Computed values

clean C54-TiSi2(001), surface Ti atom (bonded to H and 8 Si; 0.1 Å below the adsorbate-free surface's top heavy atom) beside reacted AlHMe2 (split into C2H6Al (on Si and Ti) and H (on Si and Ti)), surface coverage 0.64 nm⁻² / PBEsol ΔSCF on r2SCAN+rVV10 geometries (remark: its lab check passed, but had no case like this; the thin slab distorts; the surface is metastable, as it has a lower form; its calibration, in a metal, may not carry over; other products may be lower) / E_B(Ti 2p3/2) (E_F = 0, calibrated to one experimental line): 453.68 eV
bare TiO2 anatase (101) surface, surface Ti atom (bonded to 5 O, and to O of the adsorbate; 0.8 Å below the adsorbate-free surface's top heavy atom) beside intact adsorbed CoCp(CO)2, surface coverage 0.86 nm⁻² / r2SCAN ΔSCF on r2SCAN+rVV10 geometries (remark: its lab check passed, but had no case like this; its calibration, in a metal, may not carry over; less sure, as electrons probably drifted into a level that the hole pulls down; less sure for a transition metal in a compound) / Ti 2p3/2 core-level binding energy (CLBE, from the surface's pre-adsorption vacuum level, aligned to one measured peak): 463.18 eV
pristine p(2×2)-reconstructed Ge(100) with buckled dimers, Ti atom (bonded to 4 N, and to Ge of the surface) of intact adsorbed Ti(NMe2)4, surface coverage 0.78 nm⁻² / r2SCAN ΔSCF on r2SCAN+rVV10 geometries (remark: its lab check passed, but had no case like this; its calibration, in a metal, may not carry over; less sure, as electrons probably drifted into a level that the hole pulls down; less sure for a transition metal in a compound) / Ti 2p3/2 core-level binding energy (CLBE, from the surface's pre-adsorption vacuum level, aligned to one measured peak): 460.54 eV
TiN(111)/Hf0.5Zr0.5O2 (orthorhombic)/TiN(111) + 5.6 O/nm², Ti atom (bonded to 3 N at 1.98 to 2.11 Å, 2 O at 2.15 to 2.17 Å and 1 Cl at 2.35 Å; bonded to the added Cl; in the electrode's outer plane that the polarization points towards) at Cl on O's site (1.5 Å into the orthorhombic Hf0.5Zr0.5O2 from the electrode's outer plane that the polarization points towards) in a stack / PBEsol ΔSCF on r2SCAN geometries (remark: atoms' shifts narrowly missed their lab check; one small model of the interface; the oxide has a head-to-head domain wall) / Ti 2p3/2 core-electron binding energy (CEBE) from the Fermi level, with one-line calibration to experiment: 455.04 eV / ΔE_B(Ti 2p) relative to the electrode-interior average without the defect: -0.56 eV / ΔE_init(Ti 2p) relative to the mean binding energy inside the electrode of the defect-free cell: -0.44 eV / Ti 2p CLS, final-state part (ref. electrode interior mean, no defect): -0.12 eV
TiN(001)/amorphous SiO2/TiN(001) with an excess of 1.7 O atoms nm⁻², Ti atom (bonded to 5 N at 2.01 to 2.16 Å and 1 F at 2.21 Å; bonded to the added F; in the electrode's outer plane) at F on O's site (2.0 Å into the amorphous SiO2 from the electrode's outer plane) in a stack / LAK ΔSCF on r2SCAN geometries (remark: atoms' shifts narrowly missed their lab check; one small model of the interface) / Ti 2p3/2 core-electron binding energy (CEBE) from the Fermi level, with one-line calibration to experiment: 455.27 eV / ΔE_B(Ti 2p) relative to the electrode-interior average without the defect: 0.30 eV
clean (100)-oriented TiN surface, surface Ti atom (bonded to 5 N, and to F of the adsorbate; level with the adsorbate-free surface's top heavy atom; one of 4 alike) beside intact adsorbed TiF4, surface coverage 0.86 nm⁻² / r2SCAN ΔSCF on r2SCAN+rVV10 geometries (remark: its lab check passed, but had no case like this; its calibration, in a metal, may not carry over) / E_B(Ti 2p3/2) (E_F = 0, calibrated to one experimental line): 454.92 eV
uncovered (110) face of tungsten, Ti atom (in Cl2Ti; bonded to 2 Cl, and to 4 W of the surface) of the adsorbed product of the step TiCl3* → TiCl2* + Cl* (earlier: TiCl4 dissociates at its bond to Cl), surface coverage 0.88 nm⁻² / PBEsol ΔSCF on r2SCAN+rVV10 geometries (remark: its lab check passed, but had no case like this; its calibration, in a metal, may not carry over; the product may have lower forms; less sure for a transition metal in a compound) / E_B(Ti 2p3/2) (E_F = 0, calibrated to one experimental line): 453.95 eV